When P on Si's site next to P on Si's site in HfSiO4 (space group I41/amd) (charge -1, spin 1/2, about C1 symmetry, nucleus: P with 4 O at 1.68 to 1.74 Å and 1 P at 2.23 Å, part of the defect and with the most spin) is calculated with r2SCAN on HSE06 geometries (remark: this charge is never the stable one; the isotropic part lacks core polarization), the isotropic ³¹P hyperfine coupling a is 2714 MHz and the axial ³¹P hyperfine coupling b (A∥ = a + 2b) is 126 MHz.
We ran r2SCAN+rVV10 on the etch step *OH + *OH → *O + H2O(g) (H2O forming from OH and a neighbouring OH; once the site has reacted with 2 HBr) on bare RuO2(110) surface (1.18 nm² slab cell) (remark: r2SCAN+rVV10's magnetism here may be an artefact) and found that its O-H distance at the transition state (a bond that the reaction forms) is 1.31 Å, its O-H distance at the transition state (a bond that the reaction breaks) is 1.20 Å, its O-Ru distance at the transition state (a bond that the reaction breaks, shorter of two) is 2.06 Å, its O-Ru distance at the transition state (a bond that the reaction breaks, longer of two) is 3.08 Å and its lower bound on the transition state's imaginary frequency is 1424 cm-1.